Computed values

According to HSE03, monoclinic Cd₄ZnS₃Se₂(010) surface [Cm] (slab thickness = 8.2 Å) has a calculated band gap of 2.4 eV.
At the GGA-PBEsol level, rhombohedral TiTa₅Ge₃ [R3] shows a density of 12.33 g/cm³, a mean distance to the nearest neighbour of 2.616 Å, a lattice constant a of 5.635 Å and a mean distance from Ta to its 6 nearest neighbours of 2.709 Å.
At the HSE level, Ca substituting for Ba (8-fold site) in Ba6Ni5O15 [R32] (1 in 6) shows a calculated widest gap near the Fermi level of 2.279 eV, a calculated gap between filled and empty levels of 2.279 eV, a net spin moment of the cell of 2 μB and a largest spin moment on one atom of 1.696 μB.
At the r²SCAN level, orthorhombic LaRuIrAsP [C222₁] shows a volume of 19 Å³ per atom.
According to GGA-PBEsol, trigonal CoAg₂Cu [P3m1] has a density of states within about 0.4 eV of the Fermi level of 0.595 states/eV per atom, a spin polarisation near the Fermi level of -49.29 % and a largest spin moment on one atom of 1.798 μB.
At the MACE-MPA-0 (machine-learned potential) level, Mn4Ir2Co4NiPdGa4 [I-42m] shows a volume of 13 Å³ per atom.
At the HSE level, tetragonal Ba₂Pt₂InSnGe₄ [P4mm] shows a calculated band gap of 0.0 eV.
At the GGA-PBEsol level, Hf substituting for Nb (site 2 of 4) in Nb4MoCN4 [P3m1] (1 in 16) shows a density of states within about 0.4 eV of the Fermi level of 0.230 states/eV per atom.